DFT results

r²SCAN-L gives FeZnYO6 (space group P312) (remark: doubtful: it includes the strain energy of another functional's geometry) an E_form of -1.66 eV/atom.

HSE06 predicts that a slab model of the (110) surface of GaInAs2 (about 8 Å thick, with Sb for the outermost As) has an E_vac − E_CBM of 3.62 eV.

rev-vdW-DF2 gives a neutral missing S atom in Janus SnSSe (space group P3m1) (27-atom cell) an average displacement of first-nearest-neighbor atoms away from the defect site of 0.076 Å and a displacement d_max of the most displaced host atom of 0.799 Å.

HSE06 predicts that a Hg2CdSe3(010) slab (space group Cc) (19.5 Å film) has an ionisation energy of 5.79 eV.

HSE06 predicts that a SnAu2Sb2(10-11) slab (space group R-3m) (10.6 Å film) has a vacuum work function of 4.66 eV.

PET-OMat-S (machine-learned potential) gives Ir2CoFe13 (space group P4/mmm) an E_form of -0.03 eV/atom.

r²SCAN+D3(BJ) predicts that Cl substituting for Se in skippenite (Bi2Se2Te) (space group R-3m) (1 in 14) has a lattice constant a of 4.270 Å, a lattice parameter c of 29.64 Å, an average bond length at the dopant site (3 nearest neighbors) of 2.971 Å and a change in cell volume per atom of 0.535 %.

r²SCAN+SOC predicts that a RuW2Ta3(101) slab (space group P4/mmm) (12.1 Å film) has a vacuum work function of 3.84 eV.

r2SCAN gives AlGa2InO6 (space group R-3) a lattice constant a of 5.162 Å and a lattice parameter c of 13.64 Å.

LDA predicts that a Mg dopant on a Zn site (site 1 of 3) in Zn3HgCd3Te7 (space group R3m) (1 in 9) (remark: doubtful: it includes the strain energy of another functional's geometry) has a substitution energy E_sub of -1.30 eV.

PBEsol gives La2ZnIn (space group P4/mmm) an E_form of -0.40 eV/atom.

rVV10 gives Ge4Te3Se (space group R-3m) a B0 of 27 GPa.

PBEsol gives neutral interstitial O in Ti3Si2 (space group P4/mbm) (30-atom cell) an electronic density of states near the Fermi level (within about 0.4 eV) of 0.614 states/eV per atom.

r²SCAN+SOC predicts that the (111) surface of Ir2Si (space group Fm-3m) (12.9 Å film) (remark: doubtful: it includes the strain energy of another functional's geometry) has a surface energy γ of 2.30 J/m2.

PBEsol+SOC predicts that SrAuCuGe2 (space group I-4m2) has an electronic density of states near the Fermi level (within about 0.2 eV) of 0.326 states/eV per atom.

PET-OMat-S (machine-learned potential) gives Au5Sn4 (space group I4/m) an elastic modulus C44 of 15.01 GPa, a polycrystalline Poisson's ratio ν (Hill average) of 0.418, an isotropic aggregate VP of 2.573 km s⁻¹, a transverse elastic wave velocity in the polycrystal of 0.963 km s⁻¹ and an elastic-constant Debye temperature TD of 111.3 K.

HSE06 predicts that Sb substituting for Te in Ca2TeF2 (space group I4/mmm) (1 in 5) has a computed widest DOS gap near the Fermi level EF of 1.663 eV and a computed E_LUMO − E_HOMO of 0.000 eV.

AM05 gives a Co dopant on an Ag site in Ag2KRbTe2 (space group P-3m1) (1 in 8) a total magnetic moment per cell of 2 Bohr magnetons and a maximum local spin moment of 1.769 Bohr magnetons.

HSE06 predicts that a neutral missing Mn atom (next to 7 Ni and 5 Pd) in Ni6Pd3FeMn2 (space group Amm2) (24-atom cell) has an electronic density of states near the Fermi level (within about 0.4 eV) of 0.328 states/eV per atom, a spin polarization P close to the Fermi level of -29.72 %, a total magnetic moment per cell of 30.39 Bohr magnetons and a maximum local spin moment of 4.165 Bohr magnetons.

PBEsol gives ZrTiFe2H2 (space group C2/m) an isotropic aggregate VP of 6.319 km s⁻¹, a transverse elastic wave velocity in the polycrystal of 3.183 km s⁻¹ and an elastic-constant Debye temperature TD of 492.7 K.

r²SCAN+D3(BJ) gives LaGe2TaO8 (space group I-4) a computed widest DOS gap near the Fermi level EF of 3.677 eV and a computed E_LUMO − E_HOMO of 3.677 eV.

r2SCAN gives InTiSc2O (space group P4/mmm) an electronic density of states near the Fermi level (within about 0.4 eV) of 0.666 states/eV per atom, a spin polarization P close to the Fermi level of 9.23 % and a maximum local spin moment of 0.733 Bohr magnetons.

HSE06 gives the (110) surface of Co4AgAl5 (space group P4/mmm) (6.0 Å film) a computed bandgap of 0.00 eV.

PBEsol predicts that a neutral missing Au atom (site 4 of 4) in Sn3Ga3Au4 (space group P3m1) (40-atom cell, from the pure elements) (remark: doubtful) has a formation energy of 0.86 eV.